Simulation summary

compound & space group & case & functional & remark & result \\
\hline
ceria (CeO$_2$) & Fm-3m & +0.5% (001) biaxial strain & PBE+D3 & - & strain energy 0.687 meV per atom; avg. in-plane stress (+ = tension) 1.881 GPa \\
In$_6$SbAs$_5$ & P3m1 & -3% uniaxial deformation along [0001], cell otherwise fixed & r2SCAN & - & strain energy 8.988 meV per atom; stress along the uniaxial loading direction (positive for tension) -3.266 GPa \\
SrY2Si2 & P4mm & +1% uniaxial strain along [001] & SevenNet-0 (machine-learned potential) & doubtful: it relaxed to a cell whose proportions differ from the given one's by over 8% & strain energy 0.377 meV per atom; stress along the uniaxial loading direction (positive for tension) 0.338 GPa \\
3R-copper aluminum oxide & - & +1.6% (0001) biaxial strain & PET-OMat-S (machine-learned potential) & - & strain energy 4.968 meV per atom; avg. in-plane stress (+ = tension) 4.690 GPa \\
Sn$_2$GeSiO$_8$ & Cmmm & +4.5% biaxial strain in (001), no Poisson relaxation & MACE-MPA-0 (machine-learned potential) & - & strain energy 48.78 meV per atom; avg. in-plane stress (+ = tension) 14.03 GPa \\
potassium hexabromoselenate & Fm-3m & uniaxial strain ∥ [110]: +1% & r2SCAN & - & strain energy 0.168 meV per atom; stress along the uniaxial loading direction (positive for tension) 0.192 GPa \\
ZnKP & P6$_3$/mmc & -1% (0001) biaxial strain & PBE+D4 & - & strain energy 2.319 meV per atom; avg. in-plane stress (+ = tension) -1.572 GPa \\
LiPt2Sn & P63/mmc & -0.75% biaxial strain in the (0001) plane & MACE-MPA-0 (machine-learned potential) & - & strain energy 1.246 meV per atom; avg. in-plane stress (+ = tension) -1.463 GPa \\